Computed values

- orthorhombic Ag2BaSnS4(100) on rhombohedral CaCN2(01-12): r²SCAN+rVV10 ideal work of separation (W_sep) 0.355 J/m^2, minimum interfacial distance 2.20 angstrom, interface dipole potential step ΔV 1.08 eV
- Ta1 W1 in Cmmm: r²SCAN bulk modulus B0 256 GPa
- Cmmm BiTi8O7(010) on Pnnm FeAs2(010): r²SCAN+rVV10 (remark: this method failed a lab check: work of separation) ideal work of separation (W_sep) 1.48 J/m^2
- tetragonal BaTe2(101)/monoclinic TaON(11-1): r²SCAN+rVV10 with HSE06 band edges valence band step from TaON to BaTe2 1.92 eV, conduction band step from TaON to BaTe2 -0.0820 eV
- P4/nmm NaMgAs(001) on I41/a HfGeO4(001): r²SCAN+rVV10 ideal work of separation (W_sep) 0.380 J/m^2, minimum interfacial distance 2.37 angstrom, interface dipole potential step ΔV -0.565 eV
- cubic KCl(100)/trigonal Te(10-10): r²SCAN+rVV10 with HSE06 band edges valence band step from Te to KCl -2.87 eV, conduction band step from Te to KCl 3.31 eV
- orthorhombic GeSe(100) on cubic BaSe(100): r²SCAN+rVV10 ideal work of separation (W_sep) 0.538 J/m^2, minimum interfacial distance 2.94 angstrom, interface dipole potential step ΔV 0.836 eV
- Pm-3m BaSnO3(110) on P2/c ZnWO4(110): r²SCAN+rVV10 with HSE06 band edges valence band step from ZnWO4 to BaSnO3 1.05 eV, conduction band step from ZnWO4 to BaSnO3 -0.716 eV
- tetragonal RbN3(100) on tetragonal CdZnTe2(100) [zincblende (110)], lattice match 3: r²SCAN+rVV10 ideal work of separation (W_sep) 0.329 J/m^2, minimum interfacial distance 2.39 angstrom, interface dipole potential step ΔV -1.53 eV
- tetragonal PbF4(001) on monoclinic Ga2O3(100): r²SCAN+rVV10 ideal work of separation (W_sep) 0.343 J/m^2, minimum interfacial distance 2.12 angstrom, interface dipole potential step ΔV 1.28 eV
- tetragonal AlInP2(100) [zincblende (110)]/cubic Si(110), lattice match 3: r²SCAN+rVV10 with HSE06 band edges valence band step from Si to AlInP2 -0.571 eV, conduction band step from Si to AlInP2 0.500 eV
- cubic CoSi(111) on trigonal Ta2N(0001): r²SCAN+rVV10 ideal work of separation (W_sep) 5.21 J/m^2, minimum interfacial distance 2.53 angstrom, contact potential difference 0.229 eV
- Fm-3m Pt(111) on Cmc21 WP2(111): r²SCAN+rVV10 ideal work of separation (W_sep) 3.63 J/m^2, minimum interfacial distance 2.20 angstrom, contact potential difference 1.20 eV
- zinc-blende CdS: r²SCAN+rVV10 crystal density 4.79 g cm⁻³, formation energy ΔEcp relative to the most competing phases -393 meV per atom, cohesive energy Ec 2.99 eV per atom; vs observed: density 4.82 g/cm³ (cubic); CdS (P63mc): cohesive energy 2.84 eV per atom (heats of formation)
- Si0.4375Ge0.5625/Ge on Ge(001): HSE06 + spin-orbit coupling conduction band step from Si0.4375Ge0.5625 to Ge 0.274 eV, valence band step from Ge to Si0.4375Ge0.5625 -0.258 eV, calculated energy gap of Si0.4375Ge0.5625 0.699 eV, calculated energy gap of Ge 0.716 eV
- Pm-3m LaSn3(111) on P-3m1 La2O3(0001): r²SCAN+rVV10 with HSE06 band edges (remark: this method failed a lab check: a barrier's change between two metals on one substrate) n-type Schottky barrier height 2.40 eV, p-type Schottky barrier height 2.88 eV